* MgCd7Te8 in Fmm2, neutral Te vacancy (site 1 of 4), 32-atom cell, from the pure elements: r2SCAN+rVV10 energy of formation 2.94 eV
* ordered Ba$_{0.5}$Sr$_{0.5}$PtGa in P$\bar{3}$m1, trigonal: optB88-vdW N(E) within ~0.2 eV of E$_{F}$ 0.568 states/eV per atom
* BaSr$_{5}$O$_{6}$ in C2/m, monoclinic: DFT-r2SCAN atomic volume 17.9 Å^3/atom
* Hf$_{2}$RuAl$_{3}$ in R$\bar{3}$m, rhombohedral, neutral aluminum vacancy, 24-atom simulation cell, with respect to the elemental phases: DFT-PBEsol energy of formation 2.72 eV
* TaMo$_{10}$ in C2/m, monoclinic, (110) slab, 4.1 Å slab: DFT-r2SCAN WF 4.04 eV
* Sc$_{4}$Co$_{2}$Cu in R$\bar{3}$m, rhombohedral, (0001) slab, 14.1 Å slab: SG4 WF 2.73 eV
* Ta$_{3}$Sn in Pm$\bar{3}$n, cubic, vanadium substitutional on tantalum, substitution level 1/24: DFT-r2SCAN N(E) within ~0.4 eV of E$_{F}$ 0.947 states/eV per atom
* Zn4B6O13 in I-43m, Ga substituting for Zn, 1 in 8: DFT (LDA) total spin moment m$_{s}$ of the cell 1 μ_B, maximum atom-resolved spin moment 0.614 μ_B
* CsO4Br in I41/amd, (001) surface, 18.5 Å film: MGGAC electron affinity (EA) 2.86 eV
* MgGa$_{2}$GeO$_{6}$ in C2/c, monoclinic, (110) slab, 12.9 Å slab: HSEsol electron affinity (EA) 4.51 eV
* CaTiO3 in R-3, (10-11) surface, 13.1 Å film: rigid-ion Morse (force field) E$_{surf}$ 1.41 J/m²
* CrMnRh$_{6}$ in P4/mmm, tetragonal, tungsten substitutional on chromium, substitution level 1/4: DFT-r2SCAN N(E) within ~0.4 eV of E$_{F}$ 0.975 states/eV per atom, spin polarisation near the Fermi level 27.34 %, total spin moment m$_{s}$ of the cell 17.32 μ_B, maximum atom-resolved spin moment 3.655 μ_B
* ordered Ba$_{0.25}$Sr$_{0.75}$Se$_{0.75}$Te$_{0.25}$ in Immm, orthorhombic: DFT-r2SCAN elastic-constant Debye temperature T$_{D}$ 237.9 K
* Ta$_{4}$V$_{3}$ in P6/mmm, hexagonal: HSEsol N(E) within ~0.4 eV of E$_{F}$ 0.703 states/eV per atom
* Al$_{7}$As$_{5}$Sb$_{2}$ in I$\bar{4}$m2, tetragonal, neutral antimony vacancy, periodic cell with 28 atoms: DFT-PBEsol calculated energy separation between the highest filled and lowest empty states 0.000 eV
* SnTaNbO$_{6}$ in Cm, monoclinic, (010) slab, 7.7 Å slab: DFT-r2SCAN E$_{surf}$ 0.54 J/m²
* La$_{2}$PtAl in R3m, rhombohedral, (11$\bar{2}$0) slab, 9.1 Å slab: DFT-PBEsol WF 3.34 eV
* Re$_{8}$CrFeSi$_{6}$ in I$\bar{4}$2m, tetragonal: DFT-PBEsol N(E) within ~0.4 eV of E$_{F}$ 0.723 states/eV per atom, spin polarisation near the Fermi level 2.18 %, maximum atom-resolved spin moment 1.522 μ_B, enthalpy of mixing ΔH$_{mix}$ from the I4/mcm end members Re$_{4}$CrSi$_{3}$ and Re$_{4}$FeSi$_{3}$ 6.151 meV per atom
* ScNb2O6 in P21/c: PBEsol+DMFT largest local d moment surviving at long times in the paramagnet 0.206 μ_B, largest instantaneous d-shell magnetic moment 1.407 μ_B, mass enhancement m*/m 1.232
* Ti3Ni13 in P-6m2, Co substituting for Ni (next to 8 Ni and 4 Ti), 1 in 39: DFT-PBEsol (remark: doubtful) total spin moment m$_{s}$ of the cell 7.743 μ_B
* LaRhBN in P4/nmm, tetragonal, (001) slab, 22.4 Å slab: r2SCAN+SOC N(E) within ~0.2 eV of E$_{F}$ 0.222 states/eV per atom
* Mn$_{2}$Co$_{21}$B$_{6}$ in Fm$\bar{3}$m, cubic, aluminum substitutional on boron, substitution level 1/6: DFT-HSE06 (remark: doubtful: it includes the strain energy of another functional's geometry) energy of substitution 1.43 eV
* Fe$_{3}$Pt$_{2}$Ni$_{5}$ in P4/mmm, tetragonal, (110) slab, 7.3 Å slab: DFT-r2SCAN N(E) within ~0.2 eV of E$_{F}$ 0.887 states/eV per atom, spin polarisation near the Fermi level -63.54 %, maximum atom-resolved spin moment 3.348 μ_B
* YScO$_{3}$ in R$\bar{3}$, rhombohedral, (10$\bar{1}$1) slab, 18.2 Å slab: AM05 electron affinity (EA) 0.66 eV